Crystal  Case  Theory  Remark  Result
non-crystalline InGaZnO4 carrying 6.9 OH per nm² of surface  surface Ga atom (bonded to 4 O, and to O of the adsorbate; 2.3 Å below the adsorbate-free surface's top heavy atom) beside intact adsorbed MeOH, coverage 0.86 per nm²  r2SCAN on r2SCAN+rVV10 geometries  one small patch, and a learned potential made the glass; the surface is metastable, as it has a lower form; at best metastable, as a reacted form is lower  ground-state Bader charge of Ga 1.94 e; QTAIM charge of Ga in the presence of the core hole, including the hole's charge 2.32 e
beta-gallia  Si dopant on a Ga site, charge +1, on the Ga site with 4 O at 1.84 to 1.87 Å, atom: Ga with 4 O at 1.83 to 1.89 Å, 3.0 Å from the defect  r2SCAN meta-GGA  -  ground-state Bader charge of Ga 1.92 e; Bader charge difference Δq of Ga (defective minus pristine crystal) 0.01 e